Simulation summary

With LDA, we obtain for a neutral titanium antisite on the iridium site (TiIr) (site 2 of 2) in Al$_{16}$Ir$_7$Ti$_6$ (Fm-3m, no. 225) (29-atom host supercell, chemical potentials taken from the elemental phases) (remark: doubtful: it includes the strain energy of another functional's geometry) a ΔE$_f$ of 3.44 eV.
Calculations on a neutral H interstitial in CdHgTe2 (P3m1) (36-atom cell, from the pure elements) with MACE-MPA-0 (machine-learned potential) yield a ΔE$_f$ of 0.93 eV.
Calculations on a neutral magnesium antisite on the silver site (MgAg) in β-AgMgSb (24-atom host supercell, chemical potentials taken from the elemental phases) with PET-OMAD-S (machine-learned potential) yield a ΔE$_f$ of -0.45 eV.
With r2SCAN, we obtain for neutral fluorine at an interstitial site ($\mathrm{F_{i}}$) in O$_2$Si (P1, no. 1) (supercell size: 24 atoms, chemical potential limit: O-rich) (remark: doubtful: it includes the strain energy of another functional's geometry) a ΔE$_f$ of -0.49 eV.